PBEsol predicts that cubic Li4RhAu6Ge6 (lithium rhodium gold germanide) in Im-3m has a shear modulus of 44 GPa and a Young's modulus of 115 GPa.

r²SCAN+U gives YTi2O5 in Pmn21 a shear modulus of 51 GPa and a Young's modulus of 131 GPa.

r2SCAN gives tetragonal intermetallic PdAu in I41/amd a shear modulus of 47 GPa and a Young's modulus of 129 GPa.

r2SCAN gives tetragonal YRh4B4 (yttrium rhodium boride) in P42/n a shear modulus of 78 GPa and a Young's modulus of 210 GPa.

r²SCAN+rVV10 predicts that TmZr2Te3 in P-62m has a shear modulus of 60 GPa and a Young's modulus of 147 GPa.

r²SCAN+rVV10 gives rhombohedral Li5Ir4F (lithium iridium fluoride) in R-3m a shear modulus of 64 GPa and a Young's modulus of 170 GPa.

r2SCAN predicts that orthorhombic YSc6Se8 (yttrium scandium selenide) in Immm has a shear modulus of 48 GPa and a Young's modulus of 120 GPa.

PBEsol gives TaNb2MoS2 in P4mm a shear modulus of 84 GPa and a Young's modulus of 203 GPa.

r2SCAN gives cubic Ta3Be2AlC (tantalum beryllium aluminum carbide) in Fd-3m a shear modulus of 152 GPa and a Young's modulus of 365 GPa.

PBEsol gives trigonal Hf2Ti3NbC2N4 in P-3m1 a shear modulus of 189 GPa and a Young's modulus of 463 GPa.

r2SCAN predicts that rhombohedral SiB4CP4 in R3m has a shear modulus of 173 GPa and a Young's modulus of 392 GPa.

r²SCAN+U gives natrotantite (Na2Ta4O11) a shear modulus of 58.1 GPa and a Young's modulus of 156 GPa.

r2SCAN predicts that tetragonal Co6AlGe (cobalt aluminum germanide) in P4/mmm has a shear modulus of 96 GPa and a Young's modulus of 247 GPa.

r2SCAN gives BeGaHfN3 in Cc a shear modulus of 71 GPa and a Young's modulus of 187 GPa.

r2SCAN gives Os2Si3 in Pbcn a shear modulus of 137 GPa and a Young's modulus of 345 GPa.

Experimentally, Al2O3 (corundum, R-3c) has a Young's modulus of 380 GPa (synthetic). Experimentally, Al2O3 (phase not stated) has a shear modulus of 165 GPa (ceramic). r2SCAN gives Al2O3 in C2/m a shear modulus of 53 GPa and a Young's modulus of 145 GPa.

PBEsol predicts that MgAlTi6N8 in Fm-3m has a shear modulus of 205 GPa and a Young's modulus of 495 GPa.

r²SCAN+U predicts that rhombohedral FeCr(BO3)2 in R-3 has a shear modulus of 114 GPa and a Young's modulus of 288 GPa.

PBEsol gives rhombohedral Mo4N2H in R3m a shear modulus of 140 GPa and a Young's modulus of 368 GPa.

r2SCAN gives Fe7Ga4Al20 in Pm-3 a shear modulus of 75 GPa and a Young's modulus of 189 GPa.

r2SCAN predicts that orthorhombic Sc2NbB5 (scandium niobium boride) in Cmcm has a shear modulus of 191 GPa and a Young's modulus of 429 GPa.

r2SCAN predicts that orthorhombic ScAlB4 (scandium aluminum boride) in Cmmm has a shear modulus of 156 GPa and a Young's modulus of 368 GPa.

r2SCAN gives NaTaTeO6 in Imma a shear modulus of 93.5 GPa and a Young's modulus of 225 GPa.

r2SCAN gives tetragonal Ba2HfO4 (barium hafnium oxide) in I4/mmm a shear modulus of 62 GPa and a Young's modulus of 159 GPa.

r2SCAN predicts that tetragonal YSi3 (yttrium silicide) in I4/mmm has a shear modulus of 54 GPa and a Young's modulus of 136 GPa.

r²SCAN+rVV10 gives triclinic Ca3YCoHf5Ti5SnO28 in P1 a shear modulus of 96 GPa and a Young's modulus of 245 GPa.

r2SCAN predicts that tetragonal intermetallic FeCo4Al3 in P4/mmm has a shear modulus of 127 GPa and a Young's modulus of 313 GPa.

r2SCAN gives cubic intermetallic Lu4Cu3ZnSn4 in P-43m a shear modulus of 55 GPa and a Young's modulus of 137 GPa.

r²SCAN+rVV10 gives PbHgTi2O6 in P42/nmc a shear modulus of 93 GPa and a Young's modulus of 243 GPa.

r2SCAN gives orthorhombic intermetallic MgNiZn in Cmcm a shear modulus of 46 GPa and a Young's modulus of 119 GPa.

PBEsol predicts that trigonal Sc4AsSe3 in P-3m1 has a shear modulus of 56 GPa and a Young's modulus of 140 GPa.

r²SCAN+rVV10 gives rhombohedral Mg2SeS in R-3m a shear modulus of 53 GPa and a Young's modulus of 128 GPa.